Simulation summary

Compound & Case & Method & Remark & ε(0/−) − E$_{v}$ [eV] & Pressure coefficient of the (0/-1) charge transition level with respect to the valence band edge [meV/GPa] & Pressure coefficient of E$_{C}$ − ε(0/-1) [meV/GPa] \\
\hline
corundum (alumina) & Y-C pair (Y$_{Al}$–C$_{Al}$), lowest-energy structure taken separately for each charge & DD-r2SCAN & not checked against measurements & 6.18 & 11 & 40 \\